Calculated properties

According to HSEsol, GaInAlBAs4 in Pm has an energy of mixing from In2GaBAs4 and Al2GaBAs4 in the Pmm2 structure of 3.020 meV/atom.